Computed values

Formula; Symmetry; Case; Theory; Remark; Result
Mo(N(CH3)2)4/Mo(321) with 5.4 nm⁻² of preadsorbed Al; -; 1.67 nm² cell; rev-vdW-DF2; -; "net Bader charge of the adsorbate -1.59 e; Δφ on adsorption -1.03 eV; ω_max of the adsorbate (harmonic) 3097 1/cm"
sublimation Nb2(C3H9NSi)2(NMe2)6(s) → Nb2(C3H9NSi)2(NMe2)6(g) (C3H9NSi has SMILES C[Si](C)(C)[N-2]); -; molecular crystal, space group P-1, 6 formula units per primitive cell, hypothetical packing copied from the Ta analogue; rev-vdW-DF2; "this method missed its lab check on differences between like compounds; this functional's sublimation energies depend on the pseudopotentials"; "static-lattice sublimation energy 137.6 kJ mol⁻¹; subl. enthalpy (298 K, ΔE_static − 2RT approximation) 132.7 kJ mol⁻¹; intermolecular cohesive energy (molecules fixed in their crystal conformation) 141.6 kJ mol⁻¹; intramolecular energy change on going from the crystal conformation to the relaxed gas-phase conformation -3.9 kJ mol⁻¹"
quartz (SiO2); P3221, #154; C_O-V_O complex, net spin 1 μB at charge +3 and 0 μB at charge +2, in a metastable form at charge +2; DD-r2SCAN; "one charge is never the lowest (negative U); a lower electronic state was found; the pair isn't bound at some charges; an unsure charge correction; one vibration describes it poorly; such values missed their lab check"; "Huang–Rhys factor on the q = +3 potential energy surface, starting from the q = +2 structure 60; energy of the effective phonon mode at charge +3, 1D configuration coordinate for the +3/+2 transition 38 meV; Huang–Rhys factor on the q = +2 potential energy surface, starting from the q = +3 structure 74; energy of the effective phonon mode at charge +2, 1D configuration coordinate for the +3/+2 transition 27 meV; photoluminescence linewidth at 0 K for recombination of a conduction-band electron with the defect in charge state +3 0.53 eV; PL band width W(0 K) for hole capture by the +2 state 0.50 eV"
β-Si3N4(0001) functionalized with NH2 at 6.0/nm² and NH at 6.0/nm²; -; "band of the rock of NH2 bonded to Si (the higher in wavenumber of 2 such; 2 modes per cell) at the reacting site after the step N-H* + MoCl5 → N-MoCl4* + HCl, 1.5 nm² cell"; PBEsol; "not checked against measurements; other bonds also changed, which the equation doesn't show; the product may have lower forms"; out-of-plane IR intensity per cell 9.2 km/mol
monoclinic HfO2; P21/c; Ca on Hf's site next to N on O's site, charge 0, spin 1/2, on the O site with 3 Hf at a mean 2.08 Å, about C1 symmetry, nucleus: O with 3 Hf at 2.05 to 2.12 Å, 2.53 Å from the atom with the most spin; r2SCAN on HSE06 geometries; -; "¹⁷O CQ -0.79 MHz; net spin within the atom's Voronoi cell 0.033 electrons"
dissociation of adsorbed O2 into 2 O adatoms on Si-terminated tetragonal WSi2(112) at an initial O coverage of 12.9 nm⁻²; -; 1.24 nm² cell; rev-vdW-DF2; "this method missed its lab check on clean surfaces' barriers; the surface itself rearranges; the layer rearranges into a higher form than its reference, and a lower one may exist; may include a further rebuilding of the surface"; reverse barrier height, Eb,rev, from products at infinite separation on the surface 4.62 eV
amorphous In-Ga-Zn-O (In:Ga:Zn = 1:1:2); -; "O atom (neighbours Zn at 1.97 Å (which has 4 O), Zn at 1.97 Å (4 O), Ga at 2.00 Å (5 O), Zn at 2.08 Å (4 O); 2.56 Å from the defect) at an O vacancy (charge +2; the missing O was bonded to 4 Zn; nearest metals Zn at 1.9 Å, Zn at 2.2 Å, Zn at 2.4 Å, Zn at 2.7 Å and Zn at 2.9 Å)"; LAK on r2SCAN geometries; "such values missed their lab check; a learned potential made the glass"; "C_Q(¹⁷O) 3.28 MHz; electric-field-gradient (EFG) asymmetry η 0.40"
amorphous In-Ga-Zn oxide (In:Ga:Zn = 2:3:1); -; "O atom (bonded to 1 In and 2 Ga; 2.33 Å from the defect) at interstitial H (charge -1; as a hydroxyl; nearest metals Zn at 2.3 Å, Ga at 2.5 Å, In at 2.7 Å, In at 3.0 Å and Ga at 3.1 Å)"; LAK on r2SCAN geometries; "such values missed their lab check; a learned potential made the glass; it may ionize in a larger cell; metals trap two of the electrons, and in HSE06 such forms are almost never as stable as charge +1; includes a lasting rearrangement of the glass"; C_Q(¹⁷O) 5.18 MHz
amorphous In-Ga oxide (In:Ga = 3:1); -; O atom (bonded to 4 In at 2.06 to 2.27 Å), defect-free, quenched sample 5; HSE06 on r2SCAN geometries; "such values missed their lab check; a learned potential made the glass"; C_Q(¹⁷O) -1.76 MHz
amorphous In-Ga-Zn-O (In:Ga:Zn = 2:1:2); -; "O atom (bonded to 3 In and 1 Zn; 3.86 Å from the defect) at interstitial H (charge -1; as H on metal; nearest metals Zn at 1.6 Å, Ga at 2.9 Å, In at 3.0 Å, Zn at 3.0 Å and In at 3.5 Å)"; r2SCAN; "such values missed their lab check; a learned potential made the glass; usually not the lowest form at this charge"; "C_Q(¹⁷O) 2.44 MHz; electric-field-gradient (EFG) asymmetry η 0.63"
reaction Co(CH2CHCH2)(CO)3* → Co(CH2CHCH2)(CO)2* + CO* on Si-terminated CoSi2(111) precovered with 6.1 CH2CHCH2 per nm²; -; 1.49 nm² cell; RPBE//rev-vdW-DF2; "the surface itself rearranges; a lower path may have been missed; the reactant is unbound in this method, so this means little"; forward activation barrier from the adsorbed reactant 0.74 eV
wurtzite GaN; P63mc, #186; Ca_Ga-F_N complex, charge 0, spin 1/2, about C1 symmetry, nucleus: N with 4 Ga at 1.93 to 1.95 Å, 4.84 Å from the atom with the most spin; HSE06; this charge is never the stable one; "isotropic part of the nitrogen-14 hyperfine tensor 4.66 MHz; dipolar hyperfine coupling T of ¹⁴N (A∥ = A_iso + 2T) 0.47 MHz; ¹⁴N quadrupole coupling constant e²qQ/h -0.18 MHz; EFG asymmetry (Vxx − Vyy)/Vzz 0.25; net spin within the atom's Voronoi cell 0.010 electrons; integrated s spin density inside the atomic PAW sphere 0.002 electrons"
rhombohedral AlLaO3; R-3c, #167; Mg_Al-N_O complex, charge +2, atom: N with 2 O at 1.46 to 1.51 Å, 1 Al at 1.84 Å and 2 La at 2.42 to 2.66 Å, part of the defect; PBEsol ΔSCF on r2SCAN geometries; such values missed their lab check; N 1s core-level shift with respect to N_O in the -1 charge state 6.35 eV
(111) rs-MgO/rs-ZnO SL; -; 1 and 1 cation planes in turn, stress-free, space group R-3m, pseudocubic axes a ≤ b ≤ c; LDA; the same calculation in PBEsol on the r2SCAN+rVV10 structure missed its lab check; "high-frequency dielectric constant along a 3.92; ε∞ along b 3.92; ε^∞_cc 3.92"
F-decorated O vacancy near the interface of SiO2 with 4H-SiC(11-20); -; 0.6 Å into the amorphous SiO2 from interface 1; HSE06; "one site in one model; shallow levels aren't counted"; "most stable defect charge state at the valence-band edge of 4H-SiC 1 e; most stable charge state when EF lies at the CBM of 4H-SiC -1 e"
Al3Ir; P63/mmc, #194; Na3As-type structure, in tension along [10-10], other stresses relaxed; r2SCAN; -; "transverse strain along [-12-10] at 1% tensile strain -0.7 %; transverse strain along [-12-10] at 2.5% tensile strain -1.5 %; transverse strain along [-12-10] at 5% tensile strain -2.9 %; transverse strain along [-12-10] at 7.5% tensile strain -3.9 %; transverse strain along [-12-10] at 10% tensile strain -4.7 %; transverse strain along [-12-10] at 12.5% tensile strain -5.5 %"